At the HSE06 with spin–orbit coupling level, free holes in AlRhF6 (space group R-3) (remark: The holes are so heavy that they may hop rather than move in bands, which the calculation assumes) shows a thermoelectric power (TEP) at 900 K with doping of 1e+18 per cubic centimetre of 886 μV K⁻¹, a thermoelectric power (TEP) at 900 K with doping of 1e+19 per cubic centimetre of 687 μV K⁻¹, a thermoelectric power (TEP) at 900 K with doping of 1e+20 per cubic centimetre of 489 μV K⁻¹ and a thermoelectric power (TEP) at 900 K with doping of 1e+21 per cubic centimetre of 289 μV K⁻¹.